DFT results

transition-state theory with Eckart tunneling on ωB97M-V//ωB97X-D3(BJ) predicts that the reaction of Pt(NH2)3F3 with NH3 to form Pt(NH2)4F2 and HF in the gas phase (remark: this method missed its lab check on rates; spin-contaminated; part of the path wasn't followed, so the barrier may be higher) has a common logarithm of the limiting high-pressure reaction probability per collision at 100 °C of -14.3, a common logarithm of the limiting high-pressure reaction probability per collision at 200 °C of -12.5, a common logarithm of the limiting high-pressure reaction probability per collision at 300 °C of -11.3 and a common logarithm of the limiting high-pressure reaction probability per collision at 400 °C of -10.5.
transition-state theory with Eckart tunneling on ωB97M-V//ωB97X-D3(BJ) gives the gas-phase protolysis Pt(CH3O)(CH3)2Cp + CH3OH → Pt(CH3O)2(CH3)Cp + CH4 (remark: this method missed its lab check on rates; part of the path wasn't followed, so the barrier may be higher) a common logarithm of the limiting high-pressure reaction probability per collision at 100 °C of -28.0, a common logarithm of the limiting high-pressure reaction probability per collision at 200 °C of -23.3, a common logarithm of the limiting high-pressure reaction probability per collision at 300 °C of -20.2 and a common logarithm of the limiting high-pressure reaction probability per collision at 400 °C of -17.9.
transition-state theory with Eckart tunneling on ωB97M-V//ωB97X-D3(BJ) predicts that the gas-phase reaction HfCpCl3 + cyclo[OSiH2OSiH2OSiH2] → Hf(OSiH2OSiH2OSiH2(cyclo[CHCHCHCHCH]))Cl3 (second reactant: a molecular model of a siloxane ring of three Si; surface modeled: silica) (remark: not checked against measurements; another of the model's groups binds in the highest saddle, which may lie too low) has a common logarithm of the limiting high-pressure reaction probability per collision at 100 °C of -28.1, a common logarithm of the limiting high-pressure reaction probability per collision at 200 °C of -23.6, a common logarithm of the limiting high-pressure reaction probability per collision at 300 °C of -20.6 and a common logarithm of the limiting high-pressure reaction probability per collision at 400 °C of -18.5.
transition-state theory with Eckart tunneling on ωB97M-V//ωB97X-D3(BJ) predicts that the gas-phase protolysis Pt(CH3)2(cod) + PH3 → Pt(CH3)(PH2)(cod) + CH4 (cod: 1,5-cyclooctadiene) (remark: this method missed its lab check on rates) has a common logarithm of the limiting high-pressure reaction probability per collision at 100 °C of -19.4, a common logarithm of the limiting high-pressure reaction probability per collision at 200 °C of -16.4, a common logarithm of the limiting high-pressure reaction probability per collision at 300 °C of -14.5 and a common logarithm of the limiting high-pressure reaction probability per collision at 400 °C of -13.0.
transition-state theory with Eckart tunneling on ωB97M-V//ωB97X-D3(BJ) gives the gas-phase ligand exchange Ni(EtCp)2 + AlCl3 → Ni(EtCp)Cl + Al(EtCp)Cl2 (remark: not checked against measurements; overstated, as the saddle lies below the reactants) a common logarithm of the limiting high-pressure reaction probability per collision at 100 °C of -6.0, a common logarithm of the limiting high-pressure reaction probability per collision at 200 °C of -4.5, a common logarithm of the limiting high-pressure reaction probability per collision at 300 °C of -3.8 and a common logarithm of the limiting high-pressure reaction probability per collision at 400 °C of -4.0.
transition-state theory with Eckart tunneling on ωB97M-V//ωB97X-D3(BJ) predicts that the gas-phase abstraction AlH(CH3)2 + F → AlH(CH2)(CH3) + HF (remark: in ωB97M-V at 300 °C it's limited by collisions, so only an upper bound; overstated, as the saddle lies below the reactants; the pair may be trapped as a complex) has a common logarithm of the limiting high-pressure reaction probability per collision at 100 °C of 0.0, a common logarithm of the limiting high-pressure reaction probability per collision at 200 °C of 0.0, a common logarithm of the limiting high-pressure reaction probability per collision at 300 °C of 0.0 and a common logarithm of the limiting high-pressure reaction probability per collision at 400 °C of 0.0.
transition-state theory with Eckart tunneling on ωB97M-V//ωB97X-D3(BJ) predicts that the gas-phase ligand exchange ReF6 + Zn(C2H5)2 → Re(C2H5)F5 + Zn(C2H5)F (remark: not checked against measurements; strong spin-orbit coupling is left out) has a common logarithm of the limiting high-pressure reaction probability per collision at 100 °C of -11.9, a common logarithm of the limiting high-pressure reaction probability per collision at 200 °C of -10.7, a common logarithm of the limiting high-pressure reaction probability per collision at 300 °C of -9.9 and a common logarithm of the limiting high-pressure reaction probability per collision at 400 °C of -9.3.
transition-state theory with Eckart tunneling on ωB97M-V//ωB97X-D3(BJ) (ωB97X-V for some structures) gives the reaction of WHCl4 with H2 to form WH2Cl3 and HCl in the gas phase (remark: this method missed its lab check on rates; strong spin-orbit coupling is left out) a common logarithm of the limiting high-pressure reaction probability per collision at 100 °C of -16.1, a common logarithm of the limiting high-pressure reaction probability per collision at 200 °C of -13.4, a common logarithm of the limiting high-pressure reaction probability per collision at 300 °C of -11.6 and a common logarithm of the limiting high-pressure reaction probability per collision at 400 °C of -10.4.
transition-state theory with Eckart tunneling on ωB97M-V//ωB97X-D3(BJ) predicts that the gas-phase reaction Al(CH3CH(CH3)O)(CH3)2 + SiF(OSiH3)3 → Al(CH3CH(CH3)O)(CH3)F + Si(CH3)(OSiH3)3 (second reactant: a molecular model of a fluoride; surface modeled: silica) (remark: not checked against measurements; a lower saddle may exist) has a common logarithm of the limiting high-pressure reaction probability per collision at 100 °C of -15.5, a common logarithm of the limiting high-pressure reaction probability per collision at 200 °C of -14.1, a common logarithm of the limiting high-pressure reaction probability per collision at 300 °C of -13.1 and a common logarithm of the limiting high-pressure reaction probability per collision at 400 °C of -12.4.
transition-state theory with Eckart tunneling on ωB97M-V//ωB97X-D3(BJ) predicts that the exchange reaction SiH(CH2CH3)(CH3)2(g) + Zn(C2H5)2(g) → SiH(CH2CH3)2(CH3)(g) + Zn(C2H5)(CH3)(g) (remark: not checked against measurements) has a common logarithm of the limiting high-pressure reaction probability per collision at 100 °C of -33.6, a common logarithm of the limiting high-pressure reaction probability per collision at 200 °C of -28.2, a common logarithm of the limiting high-pressure reaction probability per collision at 300 °C of -24.6 and a common logarithm of the limiting high-pressure reaction probability per collision at 400 °C of -22.0.
transition-state theory with Eckart tunneling on ωB97M-V//ωB97X-D3(BJ) predicts that the gas-phase protolysis TaH3Cp2 + PH3 → TaH3(PH2)Cp + CpH (remark: this method missed its lab check on rates) has a common logarithm of the limiting high-pressure reaction probability per collision at 100 °C of -37.6, a common logarithm of the limiting high-pressure reaction probability per collision at 200 °C of -30.5, a common logarithm of the limiting high-pressure reaction probability per collision at 300 °C of -25.8 and a common logarithm of the limiting high-pressure reaction probability per collision at 400 °C of -22.5.
transition-state theory with Eckart tunneling on ωB97M-V//ωB97X-D3(BJ) predicts that the reaction of WO(OH)3Cl with H2O to form WO(OH)4 and HCl in the gas phase (remark: this method missed its lab check on rates) has a common logarithm of the limiting high-pressure reaction probability per collision at 100 °C of -5.7, a common logarithm of the limiting high-pressure reaction probability per collision at 200 °C of -5.5, a common logarithm of the limiting high-pressure reaction probability per collision at 300 °C of -5.4 and a common logarithm of the limiting high-pressure reaction probability per collision at 400 °C of -5.2.
transition-state theory with Eckart tunneling on ωB97M-V//ωB97X-D3(BJ) gives the exchange reaction SiH3OCH3(g) + BH3(g) → SiH4(g) + BH2OCH3(g) (remark: not checked against measurements; overstated, as the saddle lies below the reactants) a common logarithm of the limiting high-pressure reaction probability per collision at 100 °C of -4.3, a common logarithm of the limiting high-pressure reaction probability per collision at 200 °C of -4.4, a common logarithm of the limiting high-pressure reaction probability per collision at 300 °C of -4.5 and a common logarithm of the limiting high-pressure reaction probability per collision at 400 °C of -4.5.
transition-state theory with Eckart tunneling on ωB97M-V//ωB97X-D3(BJ) gives the gas-phase ligand exchange PtF6 + BCl3 → PtClF5 + BCl2F (remark: not checked against measurements; in ωB97M-V at 300 °C it's limited by collisions, so only an upper bound; overstated, as the saddle lies below the reactants; strong spin-orbit coupling is left out) a common logarithm of the limiting high-pressure reaction probability per collision at 100 °C of 0.0, a common logarithm of the limiting high-pressure reaction probability per collision at 200 °C of 0.0, a common logarithm of the limiting high-pressure reaction probability per collision at 300 °C of 0.0 and a common logarithm of the limiting high-pressure reaction probability per collision at 400 °C of 0.0.
transition-state theory with Eckart tunneling on ωB97M-V//ωB97X-D3(BJ) predicts that the reaction of MoCl2I3 with HI to form MoClI4 and HCl in the gas phase (remark: this method missed its lab check on rates) has a common logarithm of the limiting high-pressure reaction probability per collision at 100 °C of -11.5, a common logarithm of the limiting high-pressure reaction probability per collision at 200 °C of -10.1, a common logarithm of the limiting high-pressure reaction probability per collision at 300 °C of -9.2 and a common logarithm of the limiting high-pressure reaction probability per collision at 400 °C of -8.5.
transition-state theory with Eckart tunneling on ωB97M-V//ωB97X-D3(BJ) gives the reaction of Pt(CH3)2(CO)2 with N2H4 to form Pt(NH2NH)(CH3)(CO)2 and CH4 in the gas phase (remark: this method missed its lab check on rates) a common logarithm of the limiting high-pressure reaction probability per collision at 100 °C of -29.4, a common logarithm of the limiting high-pressure reaction probability per collision at 200 °C of -24.5, a common logarithm of the limiting high-pressure reaction probability per collision at 300 °C of -21.2 and a common logarithm of the limiting high-pressure reaction probability per collision at 400 °C of -18.8.
transition-state theory with Eckart tunneling on ωB97M-V//ωB97X-D3(BJ) gives the reaction of Ru(OH)2F3 with H2O to form Ru(OH)3F2 and HF in the gas phase (remark: this method missed its lab check on rates) a common logarithm of the limiting high-pressure reaction probability per collision at 100 °C of -5.4, a common logarithm of the limiting high-pressure reaction probability per collision at 200 °C of -5.3, a common logarithm of the limiting high-pressure reaction probability per collision at 300 °C of -5.1 and a common logarithm of the limiting high-pressure reaction probability per collision at 400 °C of -5.0.
transition-state theory with Eckart tunneling on ωB97M-V//ωB97X-D3(BJ) gives the gas-phase protolysis Cu(acac)2 + HN(CH3)2 → Cu(N(CH3)2)(acac) + Hacac (Hacac: acetylacetone (enol), acac: acetylacetonate) (remark: this method missed its lab check on rates) a common logarithm of the limiting high-pressure reaction probability per collision at 100 °C of -14.9, a common logarithm of the limiting high-pressure reaction probability per collision at 200 °C of -12.8, a common logarithm of the limiting high-pressure reaction probability per collision at 300 °C of -11.3 and a common logarithm of the limiting high-pressure reaction probability per collision at 400 °C of -10.3.
transition-state theory with Eckart tunneling on ωB97M-V//ωB97X-D3(BJ) predicts that the gas-phase protolysis MoH2(EtCp)2 + HCl → MoH(EtCp)2Cl + H2 (remark: this method missed its lab check on rates) has a common logarithm of the limiting high-pressure reaction probability per collision at 100 °C of -18.8, a common logarithm of the limiting high-pressure reaction probability per collision at 200 °C of -15.6, a common logarithm of the limiting high-pressure reaction probability per collision at 300 °C of -13.6 and a common logarithm of the limiting high-pressure reaction probability per collision at 400 °C of -12.1.
transition-state theory with Eckart tunneling on ωB97M-V//ωB97X-D3(BJ) predicts that the reaction of SiBr4 with CH3CH(CH3)OH to form SiBr3OCH(CH3)2 and HBr in the gas phase (remark: this method missed its lab check on rates; part of the path wasn't followed, so the barrier may be higher) has a common logarithm of the limiting high-pressure reaction probability per collision at 100 °C of -12.5, a common logarithm of the limiting high-pressure reaction probability per collision at 200 °C of -11.1, a common logarithm of the limiting high-pressure reaction probability per collision at 300 °C of -10.3 and a common logarithm of the limiting high-pressure reaction probability per collision at 400 °C of -9.7.
transition-state theory with Eckart tunneling on ωB97M-V//ωB97X-D3(BJ) predicts that the exchange reaction RhCl(CO)2(g) + SiF4(g) → RhF(CO)2(g) + SiClF3(g) (remark: not checked against measurements; in ωB97M-V at 300 °C it's limited by the products' separation, so only an upper bound; overstated, as the saddle lies below the reactants) has a common logarithm of the limiting high-pressure reaction probability per collision at 100 °C of -15.7, a common logarithm of the limiting high-pressure reaction probability per collision at 200 °C of -12.2, a common logarithm of the limiting high-pressure reaction probability per collision at 300 °C of -9.9 and a common logarithm of the limiting high-pressure reaction probability per collision at 400 °C of -8.3.
transition-state theory with Eckart tunneling on ωB97M-V//ωB97X-D3(BJ) predicts that the gas-phase ligand exchange Ti(N(CH3)2)2Cl2 + Al(CH3)3 → Ti(N(CH3)2)(CH3)Cl2 + Al(N(CH3)2)(CH3)2 (remark: not checked against measurements; overstated, as the saddle lies below the reactants) has a common logarithm of the limiting high-pressure reaction probability per collision at 100 °C of -7.1, a common logarithm of the limiting high-pressure reaction probability per collision at 200 °C of -6.9, a common logarithm of the limiting high-pressure reaction probability per collision at 300 °C of -6.8 and a common logarithm of the limiting high-pressure reaction probability per collision at 400 °C of -6.7.
transition-state theory with Eckart tunneling on ωB97M-V//ωB97X-D3(BJ) (ωB97X-V for some structures) predicts that the exchange reaction MoF5(g) + SiH2Cl2(g) → MoHF4(g) + SiHCl2F(g) (remark: not checked against measurements) has a common logarithm of the limiting high-pressure reaction probability per collision at 100 °C of -11.2, a common logarithm of the limiting high-pressure reaction probability per collision at 200 °C of -10.1, a common logarithm of the limiting high-pressure reaction probability per collision at 300 °C of -9.4 and a common logarithm of the limiting high-pressure reaction probability per collision at 400 °C of -8.9.
transition-state theory with Eckart tunneling on ωB97M-V//ωB97X-D3(BJ) predicts that the vapor-phase conversion of ReF6 and CH3 into ReF5 and CH3F by an abstraction mechanism (remark: not checked against measurements; strong spin-orbit coupling is left out) has a common logarithm of the limiting high-pressure reaction probability per collision at 100 °C of -4.1, a common logarithm of the limiting high-pressure reaction probability per collision at 200 °C of -3.9, a common logarithm of the limiting high-pressure reaction probability per collision at 300 °C of -3.7 and a common logarithm of the limiting high-pressure reaction probability per collision at 400 °C of -3.5.